DFT results

formula & symmetry & functional & remark & result \\
\hline
BaPt on amorphous HfO2 & - & r²SCAN & a learned potential made the glass; this method failed a lab check: effective work function on HfO₂ & effective work function 3.26 eV \\
P63mc BeO(10-10) on Fm-3m KF(100) & - & r2SCAN+rVV10 & - & interface separation energy 0.583 J/m²; shortest interfacial contact distance 1.61 Å; interfacial dipole 2.57 eV \\
interface between rhodium(001) and molybdenum mononitride (10$\bar{1}$0) (δ-MoN structure) & - & r2SCAN+rVV10 & - & work of interfacial separation per unit area 3.86 J/m²; work of adhesion W$_{ad}$ (at most 2γ_metal) 3.86 J/m²; contact angle θ 75.2 deg; film–substrate separation 1.63 Å \\
LiB$_{13}$C$_{2}$ & #74 & DD-r2SCANH & - & minimum direct energy gap less the fundamental gap with the dielectric-dependent hybrid DD-r²SCANH 0.32 eV \\
SrCuSF & P4/nmm & r²SCAN & - & E$_{form}$ -2.3 eV/atom \\
Mg$_{2}$Tl$_{2}$Se$_{5}$ homobilayer & - & r2SCAN+rVV10 & this method failed a lab check: work of separation & separation work 0.280 J/m² \\
platinum(110)/RbHgF$_{3}$(110), fit 2 & - & r2SCAN+rVV10 & - & shortest interfacial contact distance 2.02 Å; interfacial dipole -0.390 eV \\
Pm-3m Ca3PN(110) on I4/mmm Ca4P2O(001) & - & r2SCAN+rVV10 with HSE06 band edges & - & valence band offset of the film with respect to the substrate 0.708 eV; conduction band offset of the film with respect to the substrate 0.291 eV \\
PbHg$_{4}$CdZn$_{3}$Sn$_{3}$O$_{16}$ & #3 & r²SCAN & - & signed distance to the hull of all other phases (positive above) 43 meV atom⁻¹ \\
zinc telluride (110)/cubic copper(I) iodide (110) & - & r2SCAN+rVV10 with HSE06 band edges & - & valence band offset of the film with respect to the substrate 0.103 eV; conduction band offset of the film with respect to the substrate -0.419 eV \\
Ca$_{4}$SbTe$_{3}$ & #221 & r²SCAN & - & magnetic moment 0.0 μ_B/atom \\
hafnium dihydride (112) on aluminum nitride (10$\bar{1}$0), fit 2 & - & r2SCAN+rVV10 with HSE06 band edges & this method failed a lab check: a barrier's change between two metals on one substrate & Φ$_{Bn}$ 1.83 eV; Φ$_{Bp}$ 3.81 eV \\
Fm-3m Al(100) on Pm-3m KTaO3(100) & - & r2SCAN+rVV10 with HSE06 band edges & this method failed a lab check: a barrier's change between two metals on one substrate & Φ$_{Bn}$ -0.164 eV; Φ$_{Bp}$ 3.59 eV \\
Ba$_{4}$Sb$_{2}$O(001)/sodium azide (01$\bar{1}$2) & - & r2SCAN+rVV10 & - & interface separation energy 0.478 J/m²; shortest interfacial contact distance 2.84 Å; interfacial dipole 0.00238 eV \\
dicobalt silicide (100) on tetragonal zirconia(001) & - & r2SCAN+rVV10 with HSE06 band edges & this method failed a lab check: a barrier's change between two metals on one substrate & Φ$_{Bn}$ 1.26 eV; Φ$_{Bp}$ 4.44 eV \\
tetragonal barium titanate (110)/tin dioxide (110), fit 2 & - & r2SCAN+rVV10 with HSE06 band edges & - & valence band offset of the film with respect to the substrate 0.476 eV; conduction band offset of the film with respect to the substrate 0.908 eV \\
monolayer MoS2 on Cd(0001) & - & r2SCAN+rVV10 with HSE06 band edges & this method failed a lab check: a barrier's change between two contacts, against spectra & Φ$_{Bn}$ 0.227 eV; Φ$_{Bp}$ 1.85 eV \\
iron(110) on calcium oxide (100), fit 2 & - & r2SCAN+rVV10 with HSE06 band edges & this method failed a lab check: a barrier's change between two metals on one substrate & Φ$_{Bn}$ 2.72 eV; Φ$_{Bp}$ 2.59 eV \\
I41/amd TiO2(112) on I4mm BaSrTi2O6(110) [perovskite (100)] & - & r2SCAN+rVV10 & - & interface separation energy 1.59 J/m²; shortest interfacial contact distance 1.84 Å; interfacial dipole 1.23 eV \\
interface between rhodium(001) and Al-ended lithium aluminate (101) (γ-LiAlO2 structure) & - & r2SCAN+rVV10 & - & film–substrate separation 1.93 Å \\
Ga$_{0.5}$In$_{0.5}$As–In$_{0.125}$Al$_{0.1875}$Ga$_{0.6875}$As heterointerface grown on In$_{0.25}$Ga$_{0.75}$As(001) & - & HSE06 + SOC & - & conduction band offset of the second layer with respect to the first layer 0.330 eV; valence band offset of the first layer with respect to the second layer 0.157 eV; calculated bandgap of the first layer 0.731 eV; calculated bandgap of the second layer 1.22 eV \\
platinum(100)/PaAs(100) & - & r2SCAN+rVV10 & - & interface separation energy 4.33 J/m²; shortest interfacial contact distance 2.53 Å; work function difference (film minus the substrate) 2.44 eV \\
hafnium gate on a-HfSiO$_{4}$ & - & r2SCAN with HSE06 band edges & a learned potential made the glass; doubtful & Φ$_{Bp}$ 4.94 eV \\
titanium nitride (100)/calcium sulfide (100) & - & r2SCAN+rVV10 & - & shortest interfacial contact distance 2.88 Å; interfacial dipole 0.0815 eV \\